| formula | symmetry | case | functional | remark | result |
|---|---|---|---|---|---|
| Pt2Si | I4/mmm | wavelength: 633, thickness: 10 | r2SCAN, for the best-conducting or the mean polarisation | above a zero of ε1 at 3.58 eV that is too damped to count | Epl of the lowest plasmon mode (best-conducting or average polarization) 22.34 eV |
| FeAs2 | Pnnm | temperature: 300 | r²SCAN | - | r2SCAN-BTE phonon thermal conductivity at 300 K, maximised over all directions 41.33 W m⁻¹ K⁻¹; isotopically pure average lattice thermal conductivity at 300 K (r2SCAN, BTE) 38.30 W m⁻¹ K⁻¹; four-phonon scattering rate of heat-carrying phonons normalized to their total rate at 300 K (Boltzmann equation, r2SCAN functional) 6.0 %; κ-weighted median phonon MFP (r2SCAN, BTE, 300 K) 50.1 nm; κ_lat along the a axis at 300 K from the phonon Boltzmann equation in r2SCAN 37.77 W m⁻¹ K⁻¹; lattice thermal conductivity along the b axis at 300 K (BTE, r2SCAN) 35.11 W m⁻¹ K⁻¹ |